Computed values

Task: estimate the LAK + Boltzmann transport with a constant relaxation time result for CaPdIn₄ in No. 63 (r2SCAN structure, axes a < c < b) (remark: the same calculation in r2SCAN missed its lab check on Hall coefficients for a constant mean free path).
Answer: normal Hall coefficient at 295 K (low field along a, negative for n-type conduction) 0.381 ×10⁻¹⁰ m³/C, low-field Hall coefficient R0 for H ∥ b at T = 295 K -0.061 ×10⁻¹⁰ m³/C, low-field ordinary Hall coeff. (295 K, B ∥ c, n-type negative) 1.86 ×10⁻¹⁰ m³/C and ordinary ⟨RH⟩ (295 K, B → 0, orientation average) 0.726 ×10⁻¹⁰ m³/C

Q: What does r2SCAN meta-GGA give for migration of the Pt interstitial in hafnium nitride in No. 225?
A: The platinum Bader net charge in the minimum-energy state is -1.53 e, the magnetic moment of Pt in the lowest-energy state is 0.0 Bohr magnetons, the relaxation volume in the lowest-energy state is 28.8 Å^3, the closest Pt-N contact in the lowest-energy structure is 2.00 Å and the closest Pt-Hf contact in the lowest-energy structure is 2.43 Å.